Calculated properties

Q: What does SCAN give for pyrite-type palladium diselenide (under 4 GPa pressure)?
A: The density of states within about 0.4 eV of the Fermi level is 0.526 states/eV per atom.